[HSE06 hybrid DFT] Al5LaRh (P4/mmm): electronic DOS in a window of about ±0.4 eV centered on the Fermi energy = 0.230 states/eV per atom
[r2SCAN meta-GGA] CaClInO2 (C2/m): average volume per atom = 18.2 Å^3/atom